First-principles data

1. Ba3SiS (Imma, no. 74): SG4 lowest optical phonon frequency at Γ (imaginary shown as negative) -29.99 cm-1
2. CaRh2Sn7 (I4/mmm): PBEsol lowest optical phonon frequency at Γ (imaginary shown as negative) 43.54 cm-1
3. rock-salt LuBi (Fm-3m), -1.5% uniaxial strain along [001], other dimensions held: PBEsol lowest optical phonon frequency at Γ (imaginary shown as negative) 119.9 cm-1
4. NaCuBi2O2S2 (P-4m2, no. 115): rev-vdW-DF2 lowest optical phonon frequency at Γ (imaginary shown as negative) -54.28 cm-1, onset of the high-absorption region (α ≥ 10/μm) 2.030 eV, spectral reflectance at 589 nm 37.80 %, refractive index n (λ = 589 nm) 4.077, extinction coefficient k at 589 nm 0.665, refractive index n (λ = 193 nm) 1.584
5. Cr3Mo3Sn2 (R-3, no. 148): PBEsol lowest optical phonon frequency at Γ (imaginary shown as negative) 88.65 cm-1
6. Nb3MoN2 (P3m1): PBEsol lowest optical phonon frequency at Γ (imaginary shown as negative) 70.41 cm-1
7. RbKCuP (P21/m, no. 11): PET-OMat-S (machine-learned potential) lowest optical phonon frequency at Γ (imaginary shown as negative) 56.50 cm-1
8. TaIrCo4 (F-43m, no. 216): MACE-MPA-0 (machine-learned potential) lowest optical phonon frequency at Γ (imaginary shown as negative) 74.33 cm-1
9. AmOBr (americium oxybromide), atomically thin sheet, +0.75% biaxial strain in its plane: r2SCAN lowest optical phonon frequency at Γ (imaginary shown as negative) 61.62 cm-1
10. Ni5S (C2/m, no. 12): PBEsol lowest optical phonon frequency at Γ (imaginary shown as negative) -92.77 cm-1
11. PtS (platinum(II) sulfide) (P42/mmc, no. 131), -1.5% biaxial strain in the (001) plane: PBEsol lowest optical phonon frequency at Γ (imaginary shown as negative) 107.4 cm-1
12. Ca3GeSe4 (P4/mmm, no. 123): PBEsol lowest optical phonon frequency at Γ (imaginary shown as negative) -103.4 cm-1
13. Mn2Rh3As (P-3m1): PET-OMat-S (machine-learned potential) lowest optical phonon frequency at Γ (imaginary shown as negative) 103.0 cm-1
14. C10H6Al2F4N4 (C2/m, no. 12): rVV10 lowest optical phonon frequency at Γ (imaginary shown as negative) 53.08 cm-1
15. alpha-lithium nitride, +2.4% biaxial strain in the (0001) plane, other dimensions held: PBEsol lowest optical phonon frequency at Γ (imaginary shown as negative) -67.85 cm-1
16. CoReAs2 (P63/mmc, no. 194): HSE06 lowest optical phonon frequency at Γ (imaginary shown as negative) 84.41 cm-1
17. PtIrNi (P3m1, no. 156): SevenNet-0 (machine-learned potential) lowest optical phonon frequency at Γ (imaginary shown as negative) 32.15 cm-1
18. SnTiVN4 (Cmc21): PET-OMat-S (machine-learned potential) lowest optical phonon frequency at Γ (imaginary shown as negative) 74.95 cm-1
19. Pb4MnSe4Te (I-4, no. 82): PET-OMat-S (machine-learned potential) lowest optical phonon frequency at Γ (imaginary shown as negative) 24.86 cm-1
20. C52H46S4 (P-1, no. 2): rVV10 lowest optical phonon frequency at Γ (imaginary shown as negative) 34.23 cm-1
21. YMo4Cu3O12 (Im-3, no. 204): SevenNet-l3i5 (machine-learned potential) lowest optical phonon frequency at Γ (imaginary shown as negative) -157.1 cm-1
22. Nd2InNO3 (I4mm, no. 107): MACE-MPA-0 (machine-learned potential) lowest optical phonon frequency at Γ (imaginary shown as negative) 45.37 cm-1
23. L12-ordered AgCu3: LDA lowest optical phonon frequency at Γ (imaginary shown as negative) 143.1 cm-1
24. alpha-NbO2 (I41/a), +1% biaxial strain in the (001) plane: r2SCAN lowest optical phonon frequency at Γ (imaginary shown as negative) 74.04 cm-1
25. NiAgRu3 (Cm, no. 8): MACE-MPA-0 (machine-learned potential) lowest optical phonon frequency at Γ (imaginary shown as negative) 102.1 cm-1
26. P2Se3 (diphosphorus triselenide) (P-3m1, no. 164): vdW-DF3-opt2 lowest optical phonon frequency at Γ (imaginary shown as negative) 58.81 cm-1
27. Fe6GaIn (P4/mmm): SevenNet-0 (machine-learned potential) lowest optical phonon frequency at Γ (imaginary shown as negative) 33.17 cm-1
28. Rh6AgCu (C2/m, no. 12): PBEsol lowest optical phonon frequency at Γ (imaginary shown as negative) 118.8 cm-1
29. W2IrPt (Pmmm, no. 47): MACE-MPA-0 (machine-learned potential) lowest optical phonon frequency at Γ (imaginary shown as negative) 97.72 cm-1
30. C8H10ClN3O (P-1, no. 2), at 1 GPa: r²SCAN+D3(BJ) lowest optical phonon frequency at Γ (imaginary shown as negative) 51.90 cm-1
31. Nb8Si (I4/mmm, no. 139): MACE-MPA-0 (machine-learned potential) lowest optical phonon frequency at Γ (imaginary shown as negative) 88.40 cm-1
32. Pb8S3Se4Te (P4/mmm): PET-OMat-S (machine-learned potential) lowest optical phonon frequency at Γ (imaginary shown as negative) -54.94 cm-1